Calculated properties

Si [Fd-3m], Ga on Si's site at the 90° Shockley partial, Burgers vector 1/6⟨112⟩, line along ⟨110⟩, glide plane (111), core structure: glide set, with the single-period reconstruction, one defect per 15.4 Å of line by r2SCAN (remark: this method missed its lab check) -> defect–dislocation binding energy at E_F = E_V + 0.08 eV, positive for attraction 0.35 eV, defect–dislocation binding energy at E_F = E_V + 0.59 eV, positive for attraction 0.35 eV